DFT results

r2SCAN run on BiZr [Cmcm] (remark: metallic, and in good metals electrons carry most of the heat) finished: electronic thermal conductivity κ_e at 300 K estimated using the Wiedemann-Franz law = 6.4 W/(m·K), K/μ = 1.68, longitudinal speed of sound = 4.03 km s⁻¹, v_t = 2.32 km s⁻¹, average sound speed v_avg = 2.58 km s⁻¹, T_D = 261 K, κ_L,min = 0.56 W/(m·K)
r2SCAN run on AlCNbTi [P6̄m2] (remark: metallic, and in good metals electrons carry most of the heat) finished: electronic thermal conductivity κ_e at 300 K estimated using the Wiedemann-Franz law = 32 W/(m·K), K/μ = 1.37, longitudinal speed of sound = 7.95 km s⁻¹, v_t = 4.84 km s⁻¹, average sound speed v_avg = 5.35 km s⁻¹, T_D = 658 K, κ_L,min = 1.7 W/(m·K)